Simulation summary

Al5CrHf [P4/mmm, no. 123] by r2SCAN → volume per atom 17.0 Å3/atom
N3H13S2O8 [C2, no. 5] by r²SCAN+rVV10 shifted to the HSE06 gap → optical absorption edge at 1 μm⁻¹ (direct transitions only) 8.50 eV, calculated offset of the absorption onset above the band gap 1.52 eV, optical absorption edge at 10 μm⁻¹ (direct transitions only) 9.37 eV, coefficient of direct absorption for 589 nm light 0.00 per μm, ideal solar conversion efficiency of a 0.5 micron thick PV cell without phonon-assisted absorption 0.0 %
NbNi4Al5 [P4/mmm] by r2SCAN → D(EF) 0.37 per eV per atom
scandium zirconate [P1, no. 1] by HSE06 → calculated Eg (direct) 5.78 eV, calculated SOC-corrected band gap 5.76 eV
NaCu2F6 [C2/m] by r2SCAN → electron mass parallel to the b-axis 7.0 m₀, electron m* at 10° relative to [10−1] 11 m₀, electron m* at 13° relative to [101] 15 m₀
CdC5ONH5Cl2 [C2/c, no. 15] by r²SCAN+rVV10 shifted to the HSE06 gap → n(589 nm) at 22° from the a axis 1.65, refractive index at 589 nm at 15° to the c axis 1.85, refractive index along the b axis at 589 nm 1.97
MnEuTlS3 [P2_1/m, no. 11] by r2SCAN → D(EF) 0.54 per eV per atom
Co8NbHf3 [R3m, no. 160] by r2SCAN → net magnetic moment μ 0.77 μB per atom
SnPt6Te2 [I4mm, no. 107] by r2SCAN → L* (CIELAB colour) 82, a* coordinate in CIELAB color space -2, CIELAB yellow-blue coordinate b* 6, C* (CIELAB color) 6
Mg4SrSi2 [P4_2/mnm, no. 136] by r2SCAN → absolute value of eQV_zz/h at the magnesium nucleus 3.58 MHz, highest ν_NQR(Mg) 0.987 MHz, principal component of the electric field gradient at the silicon site 2.18 ×10²¹ V/m², electric field gradient asymmetry η at the silicon nucleus 0.28
CdAg2I2Br2 [Pmn2_1, no. 31] by r²SCAN+rVV10 → Bader volume averaged over Ag sites 25.0 Å3, Bader volume averaged over Cd sites 21.8 Å3, Bader volume averaged over I sites 44.8 Å3, Bader volume averaged over Br sites 37.1 Å3
Rh6HfGe3P [P-6m2, no. 187] by r2SCAN → principal component of the electric field gradient at the hafnium site -8.94 ×10²¹ V/m², electric field gradient asymmetry η at the hafnium nucleus 0.00, absolute value of eQV_zz/h at the hafnium nucleus 728 MHz, highest ν_NQR(Hf) 156 MHz, principal component of the electric field gradient at the germanium site 9.39 ×10²¹ V/m², electric field gradient asymmetry η at the germanium nucleus 0.68
PbAg2SrBr6 [R-3, no. 148] by r²SCAN+SOC → valence-band spin splitting Δv 0.00 meV, linear-in-k valence-band spin-splitting parameter 0.00 eV Å, conduction-electron spin splitting 0.00 meV, spin-splitting parameter α of the conduction band 0.00 eV Å
Rb3Ge2Br7 [P21/c] by r²SCAN+rVV10 → electron m* at 8° relative to [101] 0.35 m₀, electron m* at 22° relative to the a axis 1.8 m₀, electron mass parallel to the b-axis 7.9 m₀
Na5KSe3 [Cmcm, no. 63] by r²SCAN+rVV10 → E_above_hull 56 meV per atom, atomization energy per atom 2.85 eV/atom, volumetric mass density 2.71 g/cm^3
Au4GaBi [C2/m] by r2SCAN → optical reflectivity R at 450 nm 65 %, optical reflectivity R at 550 nm 66 %, optical reflectivity R at 633 nm 69 %, optical reflectivity R at 650 nm 70 %
MgN2H6Br2 [Pnma, no. 62] by r²SCAN+rVV10 → absolute value of eQV_zz/h at the bromine nucleus 65.6 MHz, highest ν_NQR(Br) 33.0 MHz
LiBaNb2O6F [I-4m2] by r2SCAN → electron effective mass 0.58 m₀
Na4AgCl5 [Immm] by r2SCAN → electron mass parallel to the b-axis 0.44 m₀, electron effective mass along the a axis 0.45 m₀, effective electron mass in the c direction 0.59 m₀
RuFe2Ta [P4mm, no. 99] by r2SCAN → Ta 5d partial density of states at the Fermi level per eV per Ta atom 0.17, Fe 3d partial density of states at the Fermi level per eV per Fe atom 0.15, Ru 4d partial density of states at the Fermi level per eV per Ru atom 0.28
AlRu3Si2 [P4/mmm, no. 123] by r2SCAN → bulk modulus B0 259 GPa
C5H3Br2Cl2HgN [P2_1/c, no. 14] by r²SCAN+rVV10 → Bader volume averaged over Hg sites 23.3 Å3, Bader volume averaged over C sites 9.6 Å3, Bader volume averaged over N sites 14.6 Å3, Bader volume averaged over H sites 6.0 Å3, Bader volume averaged over Br sites 36.7 Å3, Bader volume averaged over Cl sites 30.1 Å3
ZnMnCr2N [Amm2, no. 38] by r2SCAN → volume per atom 12.5 Å3/atom
Pt4Pd3Ti [I4/mmm, no. 139] by r2SCAN → principal component of the electric field gradient at the titanium site -1.46 ×10²¹ V/m², electric field gradient asymmetry η at the titanium nucleus 0.00, absolute value of eQV_zz/h at the titanium nucleus 8.69 MHz, highest ν_NQR(Ti) 1.86 MHz
RuLa3C4 [C2/m, no. 12] by r2SCAN → free-carrier plasma energy without interband screening 2.67 eV, minimum unscreened plasma energy over polarizations 2.05 eV, lowest volume plasmon energy Ep 10.75 eV, plasmonic quality factor −ε1/ε2 at 633 nm 0.13, solar energy absorption of an opaque layer 49 %, VLT (10 nm film) 38 %
AuTa5 [Cmmm, no. 65] by r2SCAN → Bader volume averaged over Ta sites 17.0 Å3, Bader volume averaged over Au sites 21.7 Å3
Hf2PdZnGe2 [Pmc21] by r2SCAN → average interband ε₂ between 800 and 2500 nm 29
Y3CSb [Cmmm] by r2SCAN → principal component of the electric field gradient at the carbon site -0.48 ×10²¹ V/m², electric field gradient asymmetry η at the carbon nucleus 0.04, principal component of the electric field gradient at the antimony site 3.27 ×10²¹ V/m², electric field gradient asymmetry η at the antimony nucleus 0.01, absolute value of eQV_zz/h at the antimony nucleus 43.0 MHz, highest ν_NQR(Sb) 12.9 MHz
PuCuNa2Cl8 [P-1, no. 2] by r²SCAN+rVV10 shifted to the HSE06 gap → principal refractive index at 589 nm (24° from b) 1.78, n(589 nm) at 45° from the a axis 1.94, refractive index at 589 nm at 26° to the c axis 2.03
Cs2PaOCl5 [I4mm] by r²SCAN+SOC → valence-band spin splitting Δv 75 meV, conduction-electron spin splitting 9 meV
Bi2PtPdSr [P2_1/m, no. 11] by r²SCAN+rVV10 → position of the reflectivity dip 480 nm, reflectivity at the dip 32 %
ZnAu2La [Pnma, no. 62] by r2SCAN → free-carrier plasma energy without interband screening 2.42 eV, minimum unscreened plasma energy over polarizations 2.30 eV, lowest volume plasmon energy Ep 11.13 eV, plasmonic quality factor −ε1/ε2 at 633 nm 0.32, solar energy absorption of an opaque layer 39 %, VLT (10 nm film) 26 %